Simulation summary

- the reaction O3* → O2* + O* on Ir(111) precovered with 1.2 (MeCp) per nm², 1.61 nm² cell: RPBE//rev-vdW-DF2 (remark: no saddle, as the path falls straight to the products) peak energy of the proposed pathway relative to the adsorbed products at infinite separation 2.02 eV, apparent barrier along the proposed path, referenced to the gas-phase reactant -1.86 eV
- splitting of surface-bound O3 into surface-bound O2 and O on the ruthenium (0001) surface already carrying 1.3 cyclopentadienyl ligands per square nanometer, 1.59 nm² surface supercell: r2SCAN+rVV10//rev-vdW-DF2 (remark: the same calculation in rev-vdW-DF2 missed its lab check on clean surfaces' barriers; an adsorbed state may be short-lived; it may split as it lands; no saddle, as the path falls straight to the products; a reactant or product has no intact minimum; further bonds break past the saddle) peak energy of the proposed pathway relative to the adsorbed products at infinite separation 3.37 eV
- the reaction Si2H6* → SiH3SiH2* + H* on Si-terminated C54-TiSi2(111) precovered with 3.7 N(CH3)2 per nm², 1.36 nm² cell: RPBE//rev-vdW-DF2 (remark: the layer rearranges into a higher form than its reference, and a lower one may exist; the barrier may be far too high, as the top wasn't joined to the reactant; no saddle, as the path falls straight to the products) peak energy of the proposed pathway relative to the adsorbed products at infinite separation 1.37 eV, apparent barrier along the proposed path, referenced to the gas-phase reactant 2.00 eV
- reaction O2* → 2 O* on Al-terminated RuAl(100) precovered with 16.7 O per nm², 1.07 nm² surface supercell: optB88-vdW//rev-vdW-DF2 (remark: the same calculation in rev-vdW-DF2 missed its lab check on clean surfaces' barriers; the surface itself rearranges; the layer rearranges into a lower form than its reference; the layer has a lower arrangement that the search missed; the barrier may be too high, as the path starts above the reactants' lowest state; counts from the reactant's rearranged layer; the top may be too high, as its layer is in a higher form than the reactant's; no saddle was found on the path) peak energy of the proposed pathway relative to the adsorbed products at infinite separation 8.33 eV
- the reaction Si2H6* → SiH3SiH2* + H* on Mo(110) precovered with 8.9 Cl per nm², 1.12 nm² cell: rev-vdW-DF2 (remark: this method missed its lab check on clean surfaces' barriers; the layer rearranges into a higher form than its reference, and a lower one may exist; an adsorbed state may be short-lived; the barrier may be far too high, as the top wasn't joined to the reactant; getting through the layer probably has a higher barrier; no saddle, as the path falls straight to the products) peak energy of the proposed pathway relative to the adsorbed products at infinite separation 0.61 eV
- reaction CuCl* → Cu* + Cl* on Al-terminated θ-CuAl2(001) precovered with 21.9 Cu per nm², 1.46 nm² surface supercell: optB88-vdW//rev-vdW-DF2 (remark: the same calculation in rev-vdW-DF2 missed its lab check on clean surfaces' barriers; the surface itself rearranges; the layer rearranges into a lower form than its reference; the layer has a lower arrangement that the search missed; the layer is metastable; no saddle was found on the path; a reactant or product has no intact minimum) peak energy of the proposed pathway relative to the adsorbed products at infinite separation 0.01 eV